First-principles data

r2SCAN run on La3O4 (space group R-3m) finished: shear modulus G = 49 GPa, Young's modulus E = 129 GPa
r²SCAN+rVV10 run on RbSrAuTe (space group P4/mmm), face: (0 0 1) finished: weighted surface energy of the Wulff shape = 0.30 J m-2, Wulff shape flatness = 1.38, elongation ratio of the Wulff shape = 1, formation energy ΔEf for a 5 nm crystallite = -0.919 eV per atom, contribution of {001} to the surface area of the equilibrium crystal shape (ECS) = 37 %
r2SCAN run on PaHfC₂ (space group R3̄m) finished: formation enthalpy = -0.8 eV per atom
r2SCAN run on Re₃Pt₄ (space group P6₃/m) finished: net spin moment = 0.0 μ_B/atom
r²SCAN+rVV10 run on BiMgSbO₆ (space group P4₂nm) finished: mean atomic volume = 12 A^3/atom
PBEsol run on Ho2ScHfB8 (space group P6/mmm) finished: shear modulus G = 198 GPa, Young's modulus E = 448 GPa
r2SCAN run on (131) Ca₃SbN surface (space group Cmcm) finished: γ_surf = 0.6 J m-2
r²SCAN+U+rVV10 run on CuAu₂O₄ (space group I4₁/a) finished: mean atomic volume = 12 A^3/atom
HSE06, as a correction to r²SCAN+U+rVV10 run on (0001) Cr₂TiO₈ surface (space group P3̄m1) finished: ionization potential from the HSE06 hybrid functional = 9.43 eV, electron affinity χ of the lowest-energy surface calculated with HSE06 = 6.65 eV
r²SCAN+U run on Na₇Ca₃Mo₆O₂₅ (space group P6̄) (remark: the magnetic order is undecided) finished: net spin moment = 0.0 μ_B/atom
r2SCAN run on PbBiVO₅ (space group P1̄) finished: formation enthalpy = -1.9 eV per atom
r²SCAN+U run on Cu3Al4O8 (space group P21/c), (20-5) surface finished: γ_surf = 1.4 J m-2